Simulation summary

r2SCAN meta-GGA gives the V_O+H complex in a-InSnO with In:Sn = 9:1 (Fermi level at the conduction band minimum, against ½O2 and ½H2) (remark: a learned potential made the glass; not checked against measurements; some of its traps are shallow in r2SCAN, and may ionise in a larger cell; at some sites another trap is over 1 eV lower) a σ(E_f) over sites, q = -1 of 1.14 eV.